AlGaSb<sub>2</sub> [I-42d, tetragonal] / PBEsol (remark: without LO-TO splitting) / ω<sub>max</sub>(Γ): 313 1/cm
Pd<sub>2</sub>BaP<sub>2</sub> [I4/mmm, tetragonal] / PET-OMAD-S (machine-learned potential) / atomic volume: 18 A^3/atom